DFT results

Compound	System	Functional	Remark	¹⁷O quadrupole coupling constant (C_Q) [MHz]	η (EFG)
amorphous InGaZnO4 generated with a cooling rate of 270 K/ps	O atom (bonded to 1 In and 2 Ga; 3.24 Å from the defect) at interstitial H (charge +1; as a hydroxyl; nearest metals Zn at 2.4 Å, In at 2.6 Å, Ga at 2.6 Å, In at 2.8 Å and In at 2.9 Å)	r2SCAN	such values missed their lab check; a learned potential made the glass	3.70	0.38